Task: estimate the G0W0@ωB97X-D3(BJ)//ωB97X-D3(BJ) result for gaseous InCl2(NiPr2) (name: dichloro(diisopropylamido)indium) (remark: not checked against measurements).
Answer: binding energy of occupied level 26, counted from the highest, with levels of like energy grouped 25.4 eV, binding energy of occupied level 27, counted from the highest, with levels of like energy grouped 25.4 eV, binding energy of occupied level 28, counted from the highest, with levels of like energy grouped 25.6 eV, binding energy of occupied level 29, counted from the highest, with levels of like energy grouped 25.8 eV and binding energy of occupied level 30, counted from the highest, with levels of like energy grouped 28.0 eV